Calculated properties

Compound; Space group; Case; Functional; Remark; Result
YCN₂F; P2₁/m, No. 11; S dopant on a F site; r²SCAN with HSE06 band edges; -; "unpaired electron number in the q = +1 state 0.00; unpaired electron number in the q = 0 state 1; unpaired electron number in the q = -1 state 0.00"
NaPO₃; P1̄, No. 2; O monovacancy, Wyckoff position 2i (0.13, 0.73, 0.51), at the chemical potential limit that most favours the defect; r²SCAN with HSE06 band edges; further charges may be stable; ΔHf (EF = E_VBM + Eg/2) 1.09 eV